Calculated properties

When AlIn2Sc2N5 (space group R-3m, No. 166) (at p = 4.5 GPa) is calculated with SOGGA, the volume is 10.9 Å³/atom.
When Y4S2TeSeH4 (space group C2/m, No. 12) is calculated with DFT (r2SCAN), the mean electron mass is 0.32 m_e.